DFT results

bare (001) surface of monoclinic HfO$_2$, N atom (in C2H6N; bonded to 2 C, and to Hf of the surface) of reacted SiH(NMe2)3 (split into C4H13N2Si (on Hf and O) and C2H6N (on Hf)), coverage = 0.95/nm2 | HSE06 ΔSCF on r2SCAN+rVV10 geometries (remark: its lab check passed, but had no case like this; the surface is metastable, as it has a lower form; other products may be lower) | N 1s binding energy (referenced to the vacuum level of the adsorbate-free surface, calibrated to one measured line): 403.00 eV
β-Si$_3$N$_4$ (10$\bar{1}$0) surface without adsorbates, surface N atom (bonded to 3 Si, and to Hf of the adsorbate; level with the adsorbate-free surface's top heavy atom; one of 2 alike) beside intact adsorbed HfCl4, coverage = 0.76/nm2 | HSE06 ΔSCF on r2SCAN+rVV10 geometries (remark: its lab check passed, but had no case like this; partly dissociated, with a bond stretched by over 18%; at best metastable, as a reacted form is lower) | N 1s binding energy (referenced to the vacuum level of the adsorbate-free surface, calibrated to one measured line): 404.63 eV | N 1s core-level shift with respect to the substrate line: 1.04 eV